Computed values

Q: What does G0W0@ωB97X-D3(BJ)//ωB97X-D3(BJ) give for gaseous InH(NEtMe) (name: (ethylmethylamido)hydridoindium) (remark: not checked against measurements)?
A: The binding energy of the occupied level numbered 13 from the HOMO, degenerate sets counted once is 19.2 eV, the binding energy of the occupied level numbered 14 from the HOMO, degenerate sets counted once is 21.2 eV, the binding energy of the occupied level numbered 15 from the HOMO, degenerate sets counted once is 23.9 eV, the binding energy of the occupied level numbered 16 from the HOMO, degenerate sets counted once is 24.2 eV, the binding energy of the occupied level numbered 17 from the HOMO, degenerate sets counted once is 24.2 eV and the binding energy of the occupied level numbered 18 from the HOMO, degenerate sets counted once is 27.1 eV.